DFT results

At the rev-vdW-DF2 level, the reaction CH2C(O)CHC(CH2)O* → CH2C(O)CHC(CH)O* + H* on Ru(0001) precovered with 3.9 CO per nm² (1.02 nm² cell) shows a C-H separation at the saddle point for the dissociating bond of 1.68 Å, a ν‡ (magnitude of the imaginary frequency, fixed slab) of 746 cm-1, a Bader charge on the adsorbate in the transition state (net) of -1.15 e and a ZPVE correction to the forward barrier height of -0.18 eV.